DFT results

Q: What does LAK on r²SCAN geometries give for an O atom (bonded to 2 In and 2 Zn; 3.37 Å from the defect) at an O vacancy holding one H (charge -1; as H on metal; the missing O was bonded to 1 In, 1 Ga and 1 Zn; nearest metals Zn at 1.5 Å, In at 2.1 Å, Ga at 2.5 Å, Zn at 3.3 Å and Zn at 3.4 Å) in In-Ga-Zn oxide (amorphous, 5:1:3 metal atomic ratio) (remark: such values missed their lab check; a learned potential made the glass; it may ionize in a larger cell; metals trap two of the electrons, and in HSE06 such forms are almost never as stable as charge +1; the sign means little, as η is near 1)?
A: The NQCC C_Q for ¹⁷O is -1.62 MHz.

Q: What does LAK on r²SCAN geometries give for an O atom (bonded to 3 Ga; 3.99 Å from the defect) at an O vacancy (charge 0; the missing O was bonded to 3 Ga; nearest metals Ga at 1.3 Å, Ga at 1.4 Å, Ga at 3.0 Å, Ga at 3.2 Å and Ga at 3.5 Å) in amorphous Ga-Zn mixed oxide with a molar Ga-to-Zn ratio of 5:1 (remark: such values missed their lab check; a learned potential made the glass; includes a lasting rearrangement of the glass)?
A: The NQCC C_Q for ¹⁷O is 5.65 MHz.